Simulation summary

We ran r2SCAN meta-GGA on VRuNiGa [I$\bar{4}$m2] and found that its N(E) within ~0.2 eV of E$_F$ is 0.574 states/eV per atom and its mean carrier speed at the Fermi energy is 1.729 10⁵ m/s.
When Ga substituting for Zr in Hf2Zr2VS10 [C2/m] (1 in 4) is calculated with vdW-DF-cx (remark: doubtful: it includes the strain energy of another functional's geometry), the energy of substitution is 3.98 eV.
When Ca$_2$Cu$_3$NiAs$_4$ [P$\bar{4}$m2] is calculated with PET-OMat-S (machine-learned potential), the mean atomic volume is 17.6 Å^3/atom.
When a (110)-oriented Co$_4$ZnGa$_3$ surface [P4/mmm] (6.0 Å thick film) is calculated with HISS, the total magnetic moment per atom is 0.85 μB/atom.
We ran TPSS on MnCr$_3$Ga$_2$ [Amm2] and found that its N(E) within ~0.4 eV of E$_F$ is 0.756 states/eV per atom.
When the Sb$_\text{Ga}^{0}$ defect (next to 1 In, 1 P and 2 Sb) in In$_3$Ga$_3$P$_4$Sb$_2$ [P1] (36-atom cell, chemical potentials of the pure elements) is calculated with GGA-PBEsol, the E$_f$ is 1.17 eV.
We ran HSE06 hybrid DFT on a (100)-oriented RbZnInAs$_2$ surface [C2/m] (20.2 Å thick film) and found that its mean distance to the closest neighbouring atom is 2.775 Å, its z$_{max}$ − z$_{min}$ of the slab's atomic positions is 18.62 Å and its minimum interatomic distance is 2.557 Å.
We ran r2SCAN meta-GGA on a (100)-oriented ordered In$_{0.2}$Al$_{0.8}$N surface [I$\bar{4}$] (7.1 Å thick film) and found that its ionisation energy is 5.94 eV.
We ran PET-OMat-S (machine-learned potential) on a (10$\bar{1}$0)-oriented Mg$_4$NiAu$_2$ surface [R$\bar{3}$m] (5.2 Å thick film) and found that its specific surface energy is 1.00 J m⁻².
When the V$_\text{Ir}^{0}$ defect (site 1 of 3) in ordered IrGa$_{0.2}$Al$_{0.8}$ [P4/mmm] (40-atom cell, chemical potentials of the pure elements) is calculated with rMS-RPBEl (remark: doubtful: it includes the strain energy of another functional's geometry), the E$_f$ is 1.59 eV.
We ran SG4 on HfNi$_2$Si$_2$ [I4/mmm] and found that its N(E) within ~0.4 eV of E$_F$ is 0.549 states/eV per atom.
We ran MACE-MPA-0 (machine-learned potential) on LaCr$_2$Si$_2$C [P4/mmm] and found that its mean atomic volume is 14.7 Å^3/atom.